Calculated properties

Rb4U3SnO12 [Im-3m, cubic] by DFT (r2SCAN) → Sn 5s orbital occupancy per atom 1.7, occupied Sn 5s band center relative to the valence band maximum -4.03 eV, Sn 5p orbital occupancy per atom 0.9, occupied Sn 5p band center relative to the valence band maximum -4.16 eV, O 2p orbital occupancy per atom 4.6, occupied O 2p band center relative to the valence band maximum -3.00 eV
CrFe3Pt12 [P4/mmm, tetragonal] by DFT (r2SCAN) → Cr 3d orbital occupancy per atom 4.9, chromium 3d band centre (filled states only, Fermi level at zero) -1.98 eV, Fe 3d orbital occupancy per atom 6.3, iron 3d band centre (filled states only, Fermi level at zero) -4.15 eV, Pt 5d orbital occupancy per atom 9.0, platinum 5d band centre (filled states only, Fermi level at zero) -3.67 eV
lukkulaisvaaraite (Ag2Pd14Te9) by DFT (r2SCAN) → Ag 4d orbital occupancy per atom 9.9, silver 4d band centre (filled states only, Fermi level at zero) -4.36 eV, Pd 4d orbital occupancy per atom 9.3, palladium 4d band centre (filled states only, Fermi level at zero) -2.87 eV, Te 5s orbital occupancy per atom 1.8, tellurium 5s band centre (filled states only, Fermi level at zero) -12.20 eV
Cr2NiRh6 [Fmmm, orthorhombic] by DFT (r2SCAN) → Cr 3d orbital occupancy per atom 4.9, chromium 3d band centre (filled states only, Fermi level at zero) -2.42 eV, Ni 3d orbital occupancy per atom 8.7, nickel 3d band centre (filled states only, Fermi level at zero) -2.21 eV, Rh 4d orbital occupancy per atom 8.2, rhodium 4d band centre (filled states only, Fermi level at zero) -3.01 eV
NiPdAu [P4/nmm, tetragonal] by DFT (r2SCAN) → Ni 3d orbital occupancy per atom 8.7, nickel 3d band centre (filled states only, Fermi level at zero) -1.98 eV, Pd 4d orbital occupancy per atom 9.4, palladium 4d band centre (filled states only, Fermi level at zero) -2.67 eV, Au 5d orbital occupancy per atom 9.7, gold 5d band centre (filled states only, Fermi level at zero) -4.23 eV
PaSc2Co2 [Immm, orthorhombic] by DFT (r2SCAN) → Pa 6d orbital occupancy per atom 3.9, protactinium 6d band centre (filled states only, Fermi level at zero) -2.52 eV, Pa 5f orbital occupancy per atom 1.8, protactinium 5f band centre (filled states only, Fermi level at zero) -1.70 eV, Sc 3d orbital occupancy per atom 1.7, scandium 3d band centre (filled states only, Fermi level at zero) -1.58 eV
C14H9LaN2O10 [P-1, triclinic] by r2SCAN+rVV10 → N 2p orbital occupancy per atom 3.5, occupied N 2p band center relative to the valence band maximum -3.65 eV, H 1s orbital occupancy per atom 0.5, occupied H 1s band center relative to the valence band maximum -6.13 eV, La 5d orbital occupancy per atom 1.1, occupied La 5d band center relative to the valence band maximum -3.22 eV
ScPd8 [I4/mmm] by DFT (r2SCAN) → Sc 3d orbital occupancy per atom 1.6, scandium 3d band centre (filled states only, Fermi level at zero) -2.61 eV, Pd 4d orbital occupancy per atom 9.3, palladium 4d band centre (filled states only, Fermi level at zero) -2.55 eV